According to GGA-PBEsol, niobium tungsten vanadium oxide (Nb₂WVO₈) (P2/m) has a net magnetic moment μ of 0.13 Bohr magnetons per atom.

According to GFN1-xTB (tight binding), SnSi5Ge6 (Pm) has a bulk modulus B_0 of 74 GPa.